{"compound": "La3Ni2Cu3", "space_group": "P-62m", "system": "double counting: fixed, bands: r2scan, kelvin: 600", "method": "r2SCAN+DMFT at 600 K with a fixed double counting", "smaller of the magnetic-ion shares of the valence and conduction band edge states in DMFT, taken as 0 when no gap exists or a wide band sets it [%]": 0.00}
{"compound": "NiCrO4", "space_group": "Cmcm", "method": "PBEsol+DMFT at 600 K", "smaller of the magnetic-ion shares of the valence and conduction band edge states in DMFT, taken as 0 when no gap exists or a wide band sets it [%]": 6}